Computed values

formula & case & method & remark & quadrupole coupling constant e²qQ/h of ⁹⁵Mo [MHz] \\
\hline
4H-SiC & molybdenum interstitial defect, 4H polytype, charge +1, spin 1/2, about C3v symmetry, nucleus: Mo with 6 Si at 2.19 to 2.57 Å and 6 C at 2.19 to 2.31 Å, part of the defect and with the most spin & PBEsol on HSE06 geometries & not checked against measurements & -4.12 \\